Simulation summary

ordered Cs0.5Na0.5CaReO5 (space group P4/nmm) / PBEsol / magnetic moment per atom 0.00 Bohr magnetons per atom
Fe5CoGa2 (space group Pbam) / r2SCAN / magnetic moment per atom 1.78 Bohr magnetons per atom
Cs2In2Sb3 (space group C2/m) / r2SCAN+rVV10 / magnetic moment per atom 0.00 Bohr magnetons per atom
Ca12HgPb3Sn4As6Se10 (space group P-3m1) / r2SCAN+rVV10 / magnetic moment per atom 0.00 Bohr magnetons per atom